Calculated properties

[HSE06] ZnIrLa (Pnma) (remark: doubtful: it includes the strain energy of another functional's geometry): formation enthalpy = -0.67 eV per atom
[r2SCAN+D3(BJ)] BiSc2SbTe6 (Pm), 2D form, number of layers: 2 (remark: doubtful): E_vac − E_VBM = 3.57 eV